RPBE gives a single Hf adatom at a close-packed step of Ag(100) (remark: the same calculation in r2SCAN+rVV10 missed its lab check on barriers; the adatom is metastable, as it's lower once it enters or rearranges the surface; it may sink or react before it hops) an Ed for hopping along the lower side of the step edge of 0.445 eV, a step-descent barrier by hopping, from the upper step edge of 1.052 eV and a downhill exchange barrier at the step, from the upper edge of 0.096 eV.

r2SCAN+rVV10 predicts that an isolated Rh adatom at the B-type step (triangular microfacet) on Hf(0001) (remark: this method missed its lab check on barriers; the slab's magnetism may be an artefact) has an Ed for hopping along the lower side of the step edge of 0.151 eV.

r2SCAN+rVV10 predicts that a single Ir adatom at a close-packed step of Nb(110) (remark: this method missed its lab check on barriers; the adatom is metastable, as it's lower once it enters or rearranges the surface; the slab's magnetism may be an artefact) has an Ed for hopping along the lower side of the step edge of 0.550 eV.